DFT results

Formula; Case; Method; Remark; Gibbs free energy of reaction at 25 °C with each gas at 1 bar [eV]; Gibbs free energy of reaction at 400 °C with each gas at 1 bar [eV]; Gibbs free energy of reaction at 900 °C with each gas at 1 bar [eV]
SiBCN glass (H atomic fraction 8%, model stoichiometry Si28B24N54C8H10); reaction Si-C + CH3OH → Si-OCH3 + H-C of one molecule with one Si-C bond, for one representative 1.9 Å Si–C bond, attacked Si coordinated by 2 N and 2 C, leaving C by 2 B and 2 Si, at 95°, 115° and 130° to the breaking bond; r²SCAN+rVV10; "this method missed its lab check on reaction energies; the glass is a bond-switching model; other bonds change too; this glass's gap and easiest reactions may be those of defects; the attacked bond doesn't fully break"; 3.11; 3.89; 4.89
amorphous phase of As2Se3; reaction As-Se + H2 → As-H + H-Se of one molecule with one As-Se bond, one scissile bond of 2.44 Å selected for a low-lying transition state, with 3 Se around the target As and 2 As around the leaving Se, whose other bond is at 84° to it; r²SCAN+rVV10; "this method missed its lab check on reaction energies; a learned potential made the glass"; 0.70; 1.14; 1.73
amorphous phase of La2Si2O7; reaction La-O + NH3 → La-NH2 + H-O of one molecule with one La-O bond, at a representative 2.64 Å La–O bond, with the attacked La coordinated by 8 O, and the leaving O by 1 Si and 3 La at 94°, 98° and 113° to that bond; r²SCAN+rVV10; "this method missed its lab check on reaction energies; a learned potential made the glass; other bonds change too; the search is unsure in glasses with a metal; the attacked bond doesn't fully break"; 1.57; 2.21; 3.02
borophosphosilicate glass with three B and two P to 14 Si (modelled as Si28B6P4O75); reaction B-O + H2S → B-SH + H-O of one molecule with one B-O bond, at one 1.36 Å bond picked as typical, with the attacked B bonded to 3 O, and the leaving O to 1 B and 1 Si at an angle of 137° to the bond; r²SCAN+rVV10; "this method missed its lab check on reaction energies; the glass is a bond-switching model; the attacked bond doesn't fully break"; 1.54; 2.21; 3.05
amorphous phase of Zn2SiO4; reaction Si-O + HCl → Si-Cl + H-O of one molecule with one Si-O bond, at one typical 1.63 Å bond of the attacked SiO4 unit, leaving O shared by 1 Si and 2 Zn, its other bonds at 122° and 129° to this one; r²SCAN+rVV10; "this method missed its lab check on reaction energies; a learned potential made the glass; other bonds change too; the search is unsure in glasses with a metal; the molecule falls apart with no barrier"; 2.12; 2.72; 3.50